First-principles data

the product complex for the gas-phase ligand-exchange reaction RhCl(CO)<sub>2</sub> + In(CH<sub>3</sub>)<sub>3</sub> → Rh(CH<sub>3</sub>)(CO)<sub>2</sub> + In(CH<sub>3</sub>)<sub>2</sub>Cl (singlet state) was studied in ωB97X-D3(BJ), where its r_In–Cl (bond formed during the reaction) equals 2.57 Å and its Mayer bond order of the In–Cl bond formed in the reaction equals 0.36.